DFT results

crystal & space group & system & theory & computed energy band gap [eV] \\
\hline
orthorhombic Al$_{3}$Au$_{3}$ScZr$_{2}$ & Amm2, No. 38 & using the ScZr$_{2}$Cu$_{3}$Al$_{3}$ cell parameters & PBEsol+SOC & 0.00 \\